First-principles data

Task: estimate the ωB97M-V/SMD//B3LYP-D4 result for Si–Sb bond rupture of Si(OH)₃–SbH₂, a Si:Sb cluster model, by water-solvated OH⁻ (plus 3 explicit H2O, etchant conc. 1 M, proceeding associatively) (remark: this method missed its lab check).
Answer: electronic part (gas phase) of the Gibbs activation barrier at 25 °C 36.1 kJ/mol, implicit-solvent correction to the activation free energy at 25 °C 11.6 kJ/mol, zero-point energy contribution to the Gibbs free energy of activation at 25 °C -2.6 kJ/mol, ΔH_therm contribution to ΔG‡(25 °C) -3.4 kJ/mol and ΔG‡ − ΔH‡ at 25 °C (entropic term, −TΔS‡) 9.6 kJ/mol